Simulation summary

crystal, symmetry, system, theory, remark, average electron effective mass [m_e]
Ba5Se2I6, "C2/m, no. 12", -, rev-vdW-DF2, -, 0.84
C2H7N3O2, "P-1, no. 2", -, HSE06+D3, -, 3.16
C6H6In2F2S4, "P-1, no. 2", P = 1 GPa, HSE06+D3, -, 0.67
Cs2PbZn2S4, "C2/m, no. 12", -, r2SCAN-L, -, 0.53
YSc3In2N6, "Amm2, no. 38", "under biaxial strain of -3.6% in the (001) plane, other dimensions fixed", DFT (PBEsol), doubtful, 0.33
C4H15B11Br6Ge, "P-1, no. 2", -, PBEsol+D3, -, 1.18
Ca2Pd2TeSeO12, C2, -, HSE03, -, 2.64
Pb3SSe2, "P-3m1, no. 164", -, WC, doubtful: the gap is so narrow that the bands may be inverted, 0.12